Calculated properties

Crystal & Symmetry & System & Method & Remark & Result \\
\hline
CdHg₃ZnSe₅ & Imm2 & - & PET-MAD-S 1.6 (machine-learned potential) & without LO-TO splitting & highest zone-center phonon 200 cm⁻¹ \\
Rh₃Al₄ & R3̄m & (0001) surface plane, 6.7 Å thick & HSE12+SOC & - & density of states within about 0.2 eV of the Fermi level 0.370 states/eV per atom \\
Co₂CuAl₂ & I4/mmm & neutral missing copper atom, supercell size: 25 atoms & TM & - & density of states within about 0.4 eV of the Fermi level 0.685 states/eV per atom; spin polarisation near the Fermi level -48.46 %; net spin moment of the cell 12.35 μB; largest spin moment on one atom 1.335 μB \\
quadruple perovskite YMn₃Al₄O₁₂ & - & substitutional zinc on the manganese site, 1 of 6 replaced & r2SCAN & not the ground state & lattice constant a 7.169 Å; mean distance from the doped site to its 4 nearest neighbours 1.955 Å; change in volume per atom 0.099 % \\
Ca₂PdAu₃Ga₄ & C222 & substitutional silver on the gold site (4-fold site), 1 of 9 replaced & r2SCAN & - & density of states within about 0.4 eV of the Fermi level 0.396 states/eV per atom \\
Co₄NiCu & R3 & - & HISS & doubtful: the cells may be in different spin or electronic states, so their differences needn't come from the stated change & density of states within about 0.4 eV of the Fermi level 0.239 states/eV per atom; spin polarisation near the Fermi level -21.59 %; largest spin moment on one atom 2.006 μB \\
Pb₂CdSeTe₂ & C2/m & - & TPSS & doubtful: it includes the strain energy of another functional's geometry & formation energy -0.41 eV per atom \\
Pt₄NiAl₄Co & Amm2 & - & PET-OMat-S (machine-learned potential) & doubtful: the cell and its end members may not have kept one structure & energy of mixing from Pt4NiAl5 and Pt4NiCo5 in the Cmmm structure -34.38 meV/atom \\
Zr₅Ga₃O & P6₃/mcm & substitutional hafnium on the zirconium site (17-fold site), 1 of 20 replaced & SOGGA & doubtful: it includes the strain energy of another functional's geometry & substitution energy 0.18 eV \\
face-centered cubic gold & - & - & LAK & - & density of states within about 0.4 eV of the Fermi level 0.278 states/eV per atom \\
Zr₃Rh₂AuAl₃ & P6̄2m & (101̄0) surface plane, 18.8 Å thick & PET-MAD-S 1.6 (machine-learned potential) & - & surface energy 2.10 J/m² \\
Ga₃Al₂N₃As₂ & R3m & substitutional tin on the arsenic site (next to 4 Ga), Sn doping level: 25% & v2-sregTM & - & density of states within about 0.4 eV of the Fermi level 0.174 states/eV per atom \\
Rb2ZrCl4Br2 & I4/m & (101) surface, 6.0 Å film & LDA & - & electron affinity 3.72 eV \\
cesium hexachlororuthenate & Fm3̄m & (110) surface plane, 7.2 Å thick & HISS & - & electron affinity 4.95 eV \\
ZrNbW₄ & F4̄3m & substitutional iron on the tungsten site, 1 of 16 replaced & LDA & doubtful: it includes the strain energy of another functional's geometry & substitution energy 0.09 eV \\
CaCo₂Si₂ & - & slab cut parallel to the (100) plane, ~10 Å thick & MS0 & - & density of states within about 0.2 eV of the Fermi level 0.514 states/eV per atom \\